When AlPd3 (#139) is calculated with r2SCAN meta-GGA, the density is 9.844 g/cm³, the mean distance to the nearest neighbour is 2.705 Å, the lattice constant a is 4.009 Å, the lattice constant c is 7.268 Å and the shortest distance from Pd to another atom is 2.705 Å.
We ran HSE06 hybrid DFT on PtN2 (Pa-3) (-1.6% biaxial strain in the (001) plane) and found that its density is 13.93 g/cm³, its mean distance to the nearest neighbour is 1.618 Å, its shortest distance from Pt to its first shell of neighbours is 2.035 Å, its longest distance from Pt to its first shell of neighbours is 2.065 Å and its strain normal to the (001) plane is 0.414 %.
When ZrWSe3Te (#164) is calculated with r²SCAN+rVV10, the density is 7.257 g/cm³, the mean distance to the nearest neighbour is 2.655 Å, the lattice constant a is 3.560 Å, the lattice constant c is 26.67 Å and the mean distance from the Zr site to its 6 nearest neighbours is 2.676 Å.
We ran GGA-PBEsol on NiCa2I (#11) and found that its density is 4.093 g/cm³, its mean distance to the nearest neighbour is 2.857 Å, its lattice constant a is 6.070 Å, its lattice constant b is 4.056 Å, its lattice constant c is 8.914 Å and its β of the conventional cell is 100.7 °.